Computed values

formula & system & functional & remark & result \\
\hline
β-Si$_3$N$_4$(0001) surface with 6.0 NH$_2$/nm² and 6.0 NH/nm² & reaction N-H* + B2H6 → N-B2H5* + H2 (first ligand exchange), lateral cell area of 1.50 nm² & RPBE//r²SCAN+rVV10 & r2SCAN+rVV10 missed its lab check on barriers; a higher saddle may lie on the way; other bonds change too; the saddle covers only a later part of the step; the saddle covers only part of the step & reverse activation energy from the adsorbed products 1.89 eV \\
O vacancy near the interface of SiO$_2$ on Si$_{0.75}$Ge$_{0.25}$(001) at the in-plane lattice constant of Si & 2.0 Å into the amorphous SiO2 from interface 1, total charge +1, reaction: among the atoms of Si-H-Si, a step that breaks Si-H and forms Si-Si and O-H & HISS & one path at one site in one model; a more direct path may be much lower; the products have a lower arrangement; not checked against measurements & activation energy for the reverse reaction, E$_a$,r 1.89 eV \\